{"compound": "orthorhombic GaTaO4 (gallium tantalate)", "space_group": "#33", "system": "(100) surface plane, 8.4 Å slab", "method": "r²SCAN", "computed smallest valence-to-conduction band gap at the same k-point [eV]": 3.029}
{"compound": "tetragonal ScMnFeB2", "space_group": "#119", "method": "v2-sregTM", "average DOS within approximately ±0.4 eV of the Fermi level [states/eV per atom]": 0.532, "near-E_F spin polarization [%]": 28.52, "maximum site-projected spin moment [μB]": 1.680}
{"compound": "monoclinic Ga2Al2NP3", "space_group": "#8", "system": "(010) surface plane, 9.1 Å slab", "method": "PBEsol", "ionization potential (IP) [eV]": 5.40}
{"compound": "hexagonal BaCaS2", "space_group": "#194", "system": "(11-20) surface plane, 8.3 Å slab", "method": "PBEsol", "surface energy per unit area [J m⁻²]": 0.70}
{"compound": "tetragonal BaRhGe3", "space_group": "#107", "system": "(100) surface plane, 11.3 Å slab", "method": "r2SCAN+D3(BJ)-ATM", "surface energy per unit area [J m⁻²]": 0.97}
{"compound": "Ca2CrN3", "space_group": "P-1", "system": "(100) surface, 14.1 Å film", "method": "HSE06", "ionization potential (IP) [eV]": 3.11}
{"compound": "Ti4Co7Ge3Si3", "space_group": "R3m", "system": "Cu substituting for Co (12-fold site), 1 in 14", "method": "LDA", "average DOS within approximately ±0.4 eV of the Fermi level [states/eV per atom]": 0.735}
{"compound": "monoclinic Zn5CdS2SeTe3", "space_group": "#8", "method": "Stillinger-Weber (force field)", "Voigt–Reuss–Hill shear modulus [GPa]": 31.74, "Young's modulus E in the Hill approximation [GPa]": 83.28, "max. Γ phonon freq. (computed cell) [cm^-1]": 424.8, "energy relative to the composition-weighted average of Cd6S2SeTe3 and Zn6S2SeTe3 in their Cm forms [meV atom⁻¹]": -9.509, "Voigt-Reuss-Hill Poisson ratio ν_VRH": 0.312, "longitudinal wave velocity of the polycrystalline aggregate [km s⁻¹]": 4.699}
{"compound": "cubic FePt6Cu", "space_group": "#225", "system": "v_Fe (q = 0) center, simulation box of 32 atoms", "method": "PBEsol", "remark": "not the ground state", "average DOS within approximately ±0.4 eV of the Fermi level [states/eV per atom]": 0.919, "near-E_F spin polarization [%]": -8.69, "maximum site-projected spin moment [μB]": 3.189}
{"compound": "Pb2O3", "space_group": "R-3", "system": "(11-20) surface, 11.5 Å film", "method": "HSE06", "computed smallest valence-to-conduction band gap at the same k-point [eV]": 2.075}
{"compound": "tetragonal MgSn3", "space_group": "#139", "system": "v_Sn (q = 0) center (site 2 of 2), simulation box of 32 atoms", "method": "r²SCAN", "average outward displacement of the defect's nearest neighbors [Å]": -0.086, "displacement d_max of the most displaced host atom [Å]": 0.155}
{"compound": "tetragonal NbRhAu", "space_group": "#107", "system": "Rh_Au (q = 0) center, simulation box of 27 atoms", "method": "AM05", "average DOS within approximately ±0.4 eV of the Fermi level [states/eV per atom]": 0.606}